Simulation summary

Formula	Case	Theory	Remark	Initial-state In 1s binding-energy shift (relative to its element's mean in the defect-free film) [eV]	Initial-state In 1s binding-energy shift (relative to the same atom without the defect) [eV]
amorphous In-Ga-Zn-O (In:Ga:Zn = 5:1:6)	In atom (bonded to 5 O; 3.65 Å from the defect) at interstitial H (charge -1; as a hydroxyl; nearest metals In at 2.7 Å, Zn at 2.7 Å, Ga at 2.8 Å, Zn at 2.8 Å and Zn at 3.3 Å)	r²SCAN	not checked against measurements; a learned potential made the glass; it may ionize in a larger cell; metals trap two of the electrons, and in HSE06 such forms are almost never as stable as charge +1; without the cell's charged background, about 0.2 eV higher per unit of positive charge; with the core hole its sign may differ	-0.16	0.15
a-In-Ga-O (cation ratio In:Ga = 3:1)	In atom (bonded to 6 O; 3.95 Å from the defect) at an O vacancy holding one H (charge +1; as H on metal; the missing O was bonded to 3 In and 1 Ga; nearest metals In at 2.0 Å, In at 2.4 Å, Ga at 2.5 Å, In at 2.6 Å and In at 2.8 Å)	r²SCAN	not checked against measurements; a learned potential made the glass; includes a lasting rearrangement of the glass; without the cell's charged background, about 0.2 eV higher per unit of positive charge; with the core hole its sign may differ	0.18	0.04
amorphous InGaZnO4 generated with a cooling rate of 3 K/ps	In atom (bonded to 6 O; 3.42 Å from the defect) at an O vacancy with one H 2.2 Å away (charge -1; as H on metal; the missing O was bonded to 2 Ga and 1 Zn; the metals nearest to the vacant site are Ga at 1.6 Å, Ga at 1.6 Å, Zn at 2.1 Å, Ga at 3.2 Å and Zn at 3.4 Å)	r²SCAN	not checked against measurements; a learned potential made the glass; metals trap two of the electrons, and in HSE06 such forms are almost never as stable as charge +1; without the cell's charged background, about 0.2 eV higher per unit of positive charge; with the core hole its sign may differ	-0.17	-0.01
amorphous In-Ga-Zn oxide (In:Ga:Zn = 10:1:1)	In atom (bonded to 6 O; 2.73 Å from the defect) at interstitial H (charge +1; as a hydroxyl; nearest metals In at 2.5 Å, In at 2.6 Å, In at 2.6 Å, In at 2.7 Å and In at 3.2 Å)	r²SCAN	not checked against measurements; a learned potential made the glass; without the cell's charged background, about 0.2 eV higher per unit of positive charge; with the core hole its sign may differ	-0.19	0.25
a-In-Zn-O (cation ratio In:Zn = 2:1)	In atom (neighbours O at 2.03, 2.10 and 2.14 Å; H at 1.74 Å; nearest metal Zn at 3.25 Å; 1.74 Å from the defect) at an O vacancy holding one H (charge -1; as H on metal; the missing O was bonded to 3 In; nearest metals In at 1.8 Å, In at 2.1 Å, In at 2.7 Å, In at 3.5 Å and In at 3.6 Å)	r²SCAN	not checked against measurements; a learned potential made the glass; it may ionize in a larger cell; metals trap two of the electrons, and in HSE06 such forms are almost never as stable as charge +1; without the cell's charged background, about 0.2 eV higher per unit of positive charge; with the core hole its sign may differ	0.20	0.05
a-In-Zn-O (cation ratio In:Zn = 5:1)	In atom (with a share of the trapped electrons; neighbours O at 2.06, 2.21, 2.22 and 2.24 Å; nearest metal In at 3.01 Å; 1.94 Å from the defect) at an O vacancy (charge 0; the missing O was bonded to 3 In; nearest metals In at 1.8 Å, In at 1.9 Å, In at 2.4 Å, Zn at 3.0 Å and In at 3.8 Å)	r²SCAN	not checked against measurements; a learned potential made the glass; with the core hole its sign may differ	0.37	0.38
amorphous In-Ga-Zn-O (In:Ga:Zn = 3:2:1)	In atom (bonded to 5 O; 3.95 Å from the defect) at an O vacancy holding one H (charge -1; as H on metal; the missing O was bonded to 2 In, 1 Ga and 1 Zn; nearest metals Ga at 2.1 Å, In at 2.1 Å, Zn at 2.5 Å, In at 2.5 Å and In at 3.6 Å)	r²SCAN	not checked against measurements; a learned potential made the glass; metals trap two of the electrons, and in HSE06 such forms are almost never as stable as charge +1; includes a lasting rearrangement of the glass; without the cell's charged background, about 0.2 eV higher per unit of positive charge; with the core hole its sign may differ	0.17	0.00
amorphous In-Ga-Zn-O (In:Ga:Zn = 3:1:2)	In atom (bonded to 6 O; 2.61 Å from the defect) at interstitial H (charge -1; as a hydroxyl; nearest metals Ga at 2.4 Å, Ga at 2.5 Å, In at 2.6 Å, In at 2.7 Å and Zn at 3.2 Å)	r²SCAN	not checked against measurements; a learned potential made the glass; it may ionize in a larger cell; metals trap two of the electrons, and in HSE06 such forms are almost never as stable as charge +1; without the cell's charged background, about 0.2 eV higher per unit of positive charge; with the core hole its sign may differ	-0.07	-0.14
a-In-Ga-O (cation ratio In:Ga = 1:1)	In atom (bonded to 5 O; 3.40 Å from the defect) at an O vacancy (charge 0; the missing O was bonded to 2 In and 2 Ga; nearest metals In at 2.0 Å, Ga at 2.0 Å, Ga at 2.4 Å, In at 2.9 Å and In at 3.4 Å)	r²SCAN	not checked against measurements; a learned potential made the glass; with the core hole its sign may differ	0.17	0.01
non-crystalline In2O3	In atom (bonded to 6 O; 3.94 Å from the defect) at an O vacancy holding two H (charge +2; as one H on metal and a hydroxyl; the missing O was bonded to 4 In; nearest metals In at 2.1 Å, In at 2.1 Å, In at 2.4 Å, In at 2.6 Å and In at 3.5 Å)	r²SCAN	not checked against measurements; a learned potential made the glass; without the cell's charged background, about 0.2 eV higher per unit of positive charge; with the core hole its sign may differ	-0.58	0.14
amorphous In-Ga-Zn-O (In:Ga:Zn = 1:3:6)	In atom (bonded to 5 O; 3.57 Å from the defect) at an O vacancy holding one H (charge -1; as H on metal; the missing O was bonded to 3 In and 1 Zn; nearest metals In at 2.1 Å, Zn at 2.3 Å, In at 2.4 Å, In at 2.4 Å and In at 3.1 Å)	r²SCAN	not checked against measurements; a learned potential made the glass; it may ionize in a larger cell; metals trap two of the electrons, and in HSE06 such forms are almost never as stable as charge +1; without the cell's charged background, about 0.2 eV higher per unit of positive charge; with the core hole its sign may differ	-0.23	-0.12
amorphous In-Ga oxide (In:Ga = 1:2)	In atom (bonded to 5 O; 2.55 Å from the defect) at an O vacancy with one H 3.6 Å away (charge -1; as H on metal; the missing O was bonded to 1 In and 2 Ga; the metals nearest to the vacant site are In at 1.5 Å, Ga at 1.7 Å, In at 2.5 Å, Ga at 3.0 Å and Ga at 3.3 Å)	r²SCAN	not checked against measurements; a learned potential made the glass; metals trap two of the electrons, and in HSE06 such forms are almost never as stable as charge +1; without the cell's charged background, about 0.2 eV higher per unit of positive charge; with the core hole its sign may differ	0.75	0.46
a-In-Zn-O (cation ratio In:Zn = 1:3)	In atom (with a share of the trapped electrons; neighbours O at 2.16, 2.21, 2.25 and 2.45 Å; nearest metal In at 2.89 Å; 2.93 Å from the defect) at interstitial H (charge -1; as a hydroxyl; nearest metals Zn at 2.4 Å, Zn at 2.9 Å, In at 2.9 Å, Zn at 2.9 Å and In at 3.0 Å)	r²SCAN	not checked against measurements; a learned potential made the glass; it may ionize in a larger cell; metals trap two of the electrons, and in HSE06 such forms are almost never as stable as charge +1; includes a lasting rearrangement of the glass; without the cell's charged background, about 0.2 eV higher per unit of positive charge; with the core hole its sign may differ	0.19	0.06
amorphous In-Ga-Zn-O (In:Ga:Zn = 3:1:1)	In atom (bonded to 6 O; 3.57 Å from the defect) at an O vacancy (charge 0; the missing O was bonded to 1 In and 2 Ga; nearest metals In at 1.4 Å, Ga at 1.8 Å, Ga at 2.3 Å, In at 3.5 Å and In at 3.5 Å)	r²SCAN	not checked against measurements; a learned potential made the glass; it may ionize in a larger cell; with the core hole its sign may differ	0.04	0.09
a-In-Ga-O (cation ratio In:Ga = 2:1)	In atom (bonded to 5 O and 1 H; to 5 O without the defect; 1.98 Å from the defect) at interstitial H (charge -1; as H on metal; nearest metals In at 1.8 Å, In at 2.0 Å, In at 3.0 Å, In at 3.4 Å and Ga at 3.5 Å)	r²SCAN	not checked against measurements; a learned potential made the glass; usually not the lowest form at this charge; includes a lasting rearrangement of the glass; without the cell's charged background, about 0.2 eV higher per unit of positive charge; with the core hole its sign may differ	0.11	0.24
a-In-Zn-O (cation ratio In:Zn = 1:2)	In atom (bonded to 6 O; 3.40 Å from the defect) at an O vacancy holding one H (charge -1; as H on metal; the missing O was bonded to 4 Zn; nearest metals Zn at 1.6 Å, Zn at 1.6 Å, Zn at 1.8 Å, Zn at 2.1 Å and Zn at 3.3 Å)	r²SCAN	not checked against measurements; a learned potential made the glass; it may ionize in a larger cell; metals trap two of the electrons, and in HSE06 such forms are almost never as stable as charge +1; without the cell's charged background, about 0.2 eV higher per unit of positive charge; with the core hole its sign may differ	0.04	0.02
amorphous In-Zn oxide (In:Zn = 1:5)	In atom (bonded to 6 O; 3.20 Å from the defect) at interstitial H (charge +1; as a hydroxyl; nearest metals Zn at 2.3 Å, Zn at 2.4 Å, Zn at 2.5 Å, Zn at 2.6 Å and Zn at 3.1 Å)	r²SCAN	not checked against measurements; a learned potential made the glass; without the cell's charged background, about 0.2 eV higher per unit of positive charge; with the core hole its sign may differ	0.10	-0.12
amorphous In-Ga-Zn-O (In:Ga:Zn = 4:1:1)	In atom (bonded to 4 O and 1 H; to 5 O without the defect; 2.17 Å from the defect) at an O vacancy holding one H (charge +1; as H on metal; the missing O was bonded to 3 In; nearest metals In at 2.1 Å, In at 2.2 Å, In at 2.2 Å, In at 3.0 Å and In at 3.5 Å)	r²SCAN	not checked against measurements; a learned potential made the glass; without the cell's charged background, about 0.2 eV higher per unit of positive charge; with the core hole its sign may differ	0.46	0.60
amorphous In-Ga-Zn-O (In:Ga:Zn = 1:4:1)	In atom (bonded to 5 O; 3.44 Å from the defect) at an O vacancy (charge +2; the missing O was bonded to 2 Ga and 1 Zn; nearest metals Ga at 2.0 Å, Ga at 2.3 Å, Ga at 2.6 Å, Zn at 2.7 Å and In at 3.4 Å)	r²SCAN	not checked against measurements; a learned potential made the glass; includes a lasting rearrangement of the glass; without the cell's charged background, about 0.2 eV higher per unit of positive charge; with the core hole its sign may differ	0.33	0.15